Calculated properties

We ran r2SCAN on Ba3Ni7B2 (R-3m) and found that its product of resistivity and electron mean free path along the least favourable axis is 35.5 ×10⁻¹⁶ Ω m².
We ran r2SCAN on CaNi₂Al₃ (P6/mmm) and found that its product of resistivity and electron mean free path along the least favourable axis is 22.2 ×10⁻¹⁶ Ω m².
We ran r2SCAN on CaPtAuAl₅ (Imm2) and found that its product of resistivity and electron mean free path along the least favourable axis is 18.5 ×10⁻¹⁶ Ω m².
When NiIr₅ (Cmmm) is calculated with r2SCAN, the product of resistivity and electron mean free path along the least favourable axis is 7.71 ×10⁻¹⁶ Ω m² and the degree of spin polarization of the current is -25 %.